DFT results

1. Pb3STeSe (space group C2/m, monoclinic), +2.4% (100) biaxial strain: MACE-MPA-0 (machine-learned potential) total energy per atom referenced to zero strain 5.288 meV/atom, mean biaxial stress (tension positive) 1.066 GPa
2. Sc4La2As2S (space group Cm, monoclinic), -0.8% (001) biaxial strain: PET-OMat-S (machine-learned potential) total energy per atom referenced to zero strain 1.038 meV/atom, mean biaxial stress (tension positive) -0.849 GPa
3. NbHf4C4 (space group I4/m, tetragonal), -3% biaxial strain in (001), no Poisson relaxation: PET-MAD-S 1.6 (machine-learned potential) total energy per atom referenced to zero strain 40.05 meV/atom, mean biaxial stress (tension positive) -17.22 GPa
4. HgCdS2 (space group Pna21, orthorhombic), -1.5% (001) biaxial strain: PET-OMat-S (machine-learned potential) total energy per atom referenced to zero strain 3.242 meV/atom, mean biaxial stress (tension positive) -1.310 GPa
5. α-PbO, uniaxial [100] strain of +2%, laterally clamped: DFT (LDA) total energy per atom referenced to zero strain 1.845 meV/atom, uniaxial stress (tension positive) 1.530 GPa
6. Pd10SeS7 (space group P1), +2% uniaxial strain along [010]: PET-OMat-S (machine-learned potential) total energy per atom referenced to zero strain 1.458 meV/atom, uniaxial stress (tension positive) 1.431 GPa
7. V2TiHfN4 (space group Pmm2, orthorhombic), -1.6% axial strain in the [001] direction: PET-OMat-S (machine-learned potential) total energy per atom referenced to zero strain 2.819 meV/atom, uniaxial stress (tension positive) -5.613 GPa
8. Al3Ga5Se5S3 (space group P3m1, trigonal), +1.5% axial strain in the [1-100] direction: SevenNet-l3i5+D3(BJ) (machine-learned potential) total energy per atom referenced to zero strain 1.208 meV/atom, uniaxial stress (tension positive) 1.108 GPa
9. Bi2Sn3Se3Te3 (space group C2/m, monoclinic), +2% (010) biaxial strain: MACE-MPA-0 (machine-learned potential) total energy per atom referenced to zero strain 6.556 meV/atom, mean biaxial stress (tension positive) 1.571 GPa
10. B2 AlIr (space group Pm-3m, cubic), +3% axial strain in the [110] direction: PET-MAD-S 1.6 (machine-learned potential) total energy per atom referenced to zero strain 11.26 meV/atom, uniaxial stress (tension positive) 8.793 GPa
11. Mo2Y2O7 pyrochlore, +2% (001) biaxial strain: MACE-MPA-0 (machine-learned potential) total energy per atom referenced to zero strain 9.181 meV/atom, mean biaxial stress (tension positive) 5.641 GPa
12. C7H4Cl2O (space group P21, monoclinic), -1.5% (001) biaxial strain: rVV10 total energy per atom referenced to zero strain 0.228 meV/atom, mean biaxial stress (tension positive) -0.242 GPa
13. stannite CdCu2GeSe4 (space group I-42m, tetragonal), +2% (001) biaxial strain: PET-OMat-S (machine-learned potential) total energy per atom referenced to zero strain 3.336 meV/atom, mean biaxial stress (tension positive) 1.094 GPa
14. AlFe3 (space group Fm-3m, cubic), -1.2% axial strain in the [111] direction: PET-OMat-S (machine-learned potential) total energy per atom referenced to zero strain 1.557 meV/atom, uniaxial stress (tension positive) -3.625 GPa
15. corundum-type V2O3 (space group R-3c), +3% uniaxial strain along [11-20]: SevenNet-0 (machine-learned potential) total energy per atom referenced to zero strain 2.482 meV/atom, uniaxial stress (tension positive) 2.753 GPa
16. CsCl-type AlFe, uniaxial [110] strain of +2%, laterally clamped: MEAM (force field) total energy per atom referenced to zero strain 3.127 meV/atom, uniaxial stress (tension positive) 3.949 GPa
17. Al10GaInN10As2 (space group P1, triclinic), +3% axial strain in the [100] direction: MACE-MPA-0 (machine-learned potential) total energy per atom referenced to zero strain 5.860 meV/atom, uniaxial stress (tension positive) 4.966 GPa
18. RhCu4Al5 (space group C2/m), +1.5% biaxial strain in the (010) plane: PET-OMAD-S (machine-learned potential) total energy per atom referenced to zero strain 4.456 meV/atom, mean biaxial stress (tension positive) 3.334 GPa
19. CuPdCa2P2 (space group P-6m2, hexagonal), +2% (0001) biaxial strain: PET-OMAD-S (machine-learned potential) total energy per atom referenced to zero strain 9.949 meV/atom, mean biaxial stress (tension positive) 4.087 GPa
20. Cu2AgNi (space group P2/m, monoclinic), +1% (100) biaxial strain: EAM (force field) total energy per atom referenced to zero strain 1.315 meV/atom, mean biaxial stress (tension positive) 1.541 GPa
21. MgZn2O3 (space group P-3m1), +1.6% biaxial strain in the (0001) plane, other dimensions held: rigid-ion Morse (force field) total energy per atom referenced to zero strain 6.203 meV/atom, mean biaxial stress (tension positive) 6.487 GPa
22. LaPdSi2 (space group Cmcm), +0.75% biaxial strain in the (001) plane: HISS+SOC total energy per atom referenced to zero strain 1.208 meV/atom, mean biaxial stress (tension positive) 1.377 GPa
23. Ga2B3N5 (space group Cm, monoclinic), +1.5% (010) biaxial strain: DFT-r2SCAN total energy per atom referenced to zero strain 7.380 meV/atom, mean biaxial stress (tension positive) 10.22 GPa
24. MgGaInO4 (space group R3m, rhombohedral), +1.6% biaxial strain in (0001), no Poisson relaxation: DFT-r2SCAN total energy per atom referenced to zero strain 6.774 meV/atom, mean biaxial stress (tension positive) 5.945 GPa
25. M'-type TaLuO4, -0.75% (010) biaxial strain: PET-MAD-S 1.6+D3(BJ) (machine-learned potential) total energy per atom referenced to zero strain 1.504 meV/atom, mean biaxial stress (tension positive) -2.786 GPa
26. Ag4Ge2S4TeSe (space group Cm), +2% biaxial strain in the (001) plane, other dimensions held: DFT-PBEsol total energy per atom referenced to zero strain 6.618 meV/atom, mean biaxial stress (tension positive) 2.344 GPa
27. CoBaO2 (space group Cmme, orthorhombic), -0.75% (010) biaxial strain: SevenNet-0 (machine-learned potential) total energy per atom referenced to zero strain 0.993 meV/atom, mean biaxial stress (tension positive) -1.361 GPa
28. tetragonal InTe (space group I4/mcm), -0.8% biaxial strain in the (100) plane: r2SCAN+SOC total energy per atom referenced to zero strain 0.648 meV/atom, mean biaxial stress (tension positive) -0.395 GPa
29. Cd4Te3Se (space group P-43m, cubic), -1.6% (001) biaxial strain: PET-MAD-S 1.6 (machine-learned potential) total energy per atom referenced to zero strain 2.033 meV/atom, mean biaxial stress (tension positive) -0.594 GPa
30. V3HfO6 (space group R-3, rhombohedral), -2.4% biaxial strain in (0001), no Poisson relaxation: DFT-r2SCAN (remark: doubtful: two programs disagree under PBEsol) total energy per atom referenced to zero strain 16.87 meV/atom
31. Cu2TiSeTe2 (space group Cmc21), -0.5% uniaxial strain along [010]: BEEF-vdW total energy per atom referenced to zero strain 0.133 meV/atom, uniaxial stress (tension positive) -0.348 GPa
32. AlGa3In4As8 (space group P-4m2, tetragonal), -1.5% axial strain in the [110] direction: MACE-MPA-0 (machine-learned potential) total energy per atom referenced to zero strain 0.670 meV/atom, uniaxial stress (tension positive) -0.519 GPa